DFT results

formula, space group, case, method, remark, result, experiment
TaOs2Al, No. 225, -, MACE-MPA-0 (machine-learned potential), without LO-TO splitting, highest phonon wavenumber at q = 0 (without LO–TO splitting) 297 1/cm, -
TaVN2, No. 25, uniaxial strain ε = -2% along [100], DFT-PBE, -, volume per atom 9.7 Å3/atom, -
Ca3Ag3PAs2, No. 174, under biaxial strain of -1.2% in the (0001) plane, AM05, -, calculated Eg 0.00 eV, -
Pb9TiO11, No. 75, under biaxial strain of -2.25% in the (001) plane, PET-OMat-S+D3(BJ) (machine-learned potential), -, strain energy 5.632 meV atom⁻¹; avg. in-plane stress (+ = tension) -2.270 GPa, -
Sn7ZnSe8, No. 8, -, rev-vdW-DF2, -, E_form -0.43 eV per atom, -
ReRu, P-3m1, -, DFT-PBE, -, volume per atom 14.3 Å3/atom, -
LaYOsMg, No. 216, -, DFT-PBE, -, density of states within about 0.2 eV of the Fermi energy 0.743 states/eV per atom; Fermi-surface average of vF 4.220 10⁵ m/s; Voigt–Reuss–Hill shear modulus 18.11 GPa; isotropic Young's modulus in the Voigt–Reuss–Hill (VRH) scheme 50.23 GPa; c11 104.1 GPa; c12 58.99 GPa, -
InGaO3, No. 161, under biaxial strain of -3% in the (0001) plane, GLLB-SC, doubtful, directional harmonic mean hole mass ⟨1/mh*⟩⁻¹ 2.134 mₑ, -
Ir2Co3Ni, No. 12, uniaxial strain ε = +2.4% along [001], DFT (LDA), -, calculated Eg 0.00 eV, -
Ca2AsH, No. 187, under an applied pressure of 6 GPa, optB88-vdW, -, volume per atom 24.9 Å3/atom, -
xifengite (Fe5Si3), -, under biaxial strain of -2.4% in the (0001) plane, DFT-r2SCAN, -, calculated Eg 0.00 eV, "unstrained Fe5Si3 (P63/mcm): band gap 0 eV (metallic, no gap)"
ordered Ba0.5Ca0.5TiO3, No. 225, under biaxial strain of -0.75% in the (111) plane, DFT-PBEsol, doubtful: the result may have an error that comes from the set-up or the analysis, electron band mass 0.55 mₑ, -